DFT results

Formula	Symmetry	System	Theory	Average nearest-neighbor distance [angstrom]	Film thickness (nucleus to nucleus) [angstrom]	Shortest interatomic contact [angstrom]
Y$_{3}$Pt	Pnma	(001) face, t$_{film}$ = 9.7 Å	DFT-r2SCAN	2.781	7.859	2.725
Pt$_{2}$Zn$_{4}$AlSi	P$\bar{6}$m2	(11$\bar{2}$0) face, t$_{film}$ = 8.4 Å	DFT-r2SCAN	2.476	6.554	2.295
(100)-oriented BaPdAlSi2 surface	I-4m2, tetragonal	6.4 Å thin film	DFT-r2SCAN	2.683	4.905	2.439
PdAuBi$_{4}$	P2$_{1}$/c	(010) face, t$_{film}$ = 13.6 Å	DFT-r2SCAN	2.758	11.70	2.721